Simulation summary

Q: What does r²SCAN+U give for ZnNi9O10 (P-1, No. 2)?
A: The formation energy from the elements is -1.27 eV atom⁻¹.

Q: What does r2SCAN meta-GGA give for Co3GeSi5 (Imm2, No. 44)?
A: The formation energy from the elements is -0.31 eV atom⁻¹.

Task: estimate the r2SCAN meta-GGA result for MgSc5S6 (P-3m1).
Answer: formation energy from the elements -2.02 eV atom⁻¹

Q: What does r2SCAN meta-GGA give for GdW2O6N (Pa-3, No. 205)?
A: The formation energy from the elements is -2.43 eV atom⁻¹.

Q: What does r2SCAN meta-GGA give for LuMgHf2N4 (Imma, No. 74)?
A: The formation energy from the elements is -1.84 eV atom⁻¹.

Task: estimate the r2SCAN meta-GGA result for Co2MoTe6 (P-31m).
Answer: formation energy from the elements -0.12 eV atom⁻¹

Q: What does r²SCAN+rVV10 give for TlNbI4Br2 (P1, No. 1)?
A: The formation energy from the elements is -0.70 eV atom⁻¹.

Q: What does r²SCAN+rVV10 give for Sc3SbTe2 (Cmcm, No. 63)?
A: The formation energy from the elements is -1.32 eV atom⁻¹.

Task: estimate the r²SCAN+U result for Fe2Pt2O7 (P-1, No. 2).
Answer: formation energy from the elements -1.09 eV atom⁻¹

Q: What does HSE06 hybrid DFT give for ZnGaGeN3 (P21, No. 4)?
A: The formation energy from the elements is -0.35 eV atom⁻¹.

Task: estimate the r²SCAN0 result for Cs6Lu8O12(O2)3 (P-1, No. 2).
Answer: formation energy from the elements -2.76 eV atom⁻¹

Task: estimate the r²SCAN+rVV10 result for GaSbSe (P2/m, No. 10).
Answer: formation energy from the elements -0.39 eV atom⁻¹